Calculated properties

VH2 (I4/mmm), (100) surface, ending in half a plane of VH2 over VH2; r2SCAN; surface formation energy 1.49 J m-2
BaCe2FeS5 (No. 140), (101) face, terminated by half a plane of S over S, Ce and S, from the bulk band edges; r2SCAN; VBM depth below vacuum 4.68 eV
Ag3Sn2Si3P6 (No. 217), Ge on the P site (GeP); r²SCAN with HSE06 band edges; (−/0) acceptor level above the valence band 0.02 eV; (−/0) acceptor level below the conduction band 0.49 eV
Ba6Pt2Cu (No. 12); r²SCAN+rVV10; calculated monolayer band gap 0.00 eV
LaMnCoSi2 (No. 119), (103) face, terminated by half a plane of Mn over Co; r2SCAN; work function φ 3.50 eV
SmCuSi (P63/mmc), (0001) surface, ending in Sm over CuSi; r2SCAN; work function φ 3.33 eV
SrCuInS3 (No. 11), vanadium on the Cu site; r²SCAN with HSE06 band edges; (2−/−) double acceptor level above the valence band 1.63 eV; (2−/−) double acceptor level below the conduction band 0.04 eV
Au(SeO3)Cl (No. 2), interstitial H atom (H_{i}); HSE06; (0/+) donor level above the valence band 1.89 eV; (0/+) donor level below the conduction band 0.86 eV